First-principles data

Task: estimate the B3LYP result for BrCs2I5Si [I4mm].
Answer: theoretical band gap 1.35 eV

Task: estimate the GFN1-xTB (tight binding) result for Mo2Si5C7 [R3m] (at 4 GPa).
Answer: theoretical band gap 0.00 eV

Q: What does HSE06+D3(BJ) give for Ga2AsBi [P-4m2]?
A: The theoretical band gap is 0.00 eV.

Task: estimate the PBE0@PBE result for ordered HfGe0.5Si0.5O4 [I-4].
Answer: theoretical band gap 7.32 eV

Task: estimate the HSE06@PBE result for In3GaAl2P6 [P3m1] (+2.25% shear strain between [11-20] and [0001]).
Answer: theoretical band gap 1.61 eV

Task: estimate the PBE+D3 result for In2Al5P2As5 [R3m] (on the lattice of Ga2Al5P2As5).
Answer: theoretical band gap 0.63 eV

Task: estimate the HSE06@PBE result for ordered Mg0.5Zn0.5Se [R3m].
Answer: theoretical band gap 2.63 eV

Task: estimate the AM05 result for K4PtNiH4 [P4/mmm] (remark: doubtful: the gap is so narrow that the bands may be crossed or inverted).
Answer: theoretical band gap 0.08 eV